1. Y3ScAl4O12 (Pm): MACE-MPA-0 (machine-learned potential) bulk modulus K 191 GPa
2. Ti$_5$VC$_6$ (C2/m): SevenNet-0 (machine-learned potential) bulk modulus K 286 GPa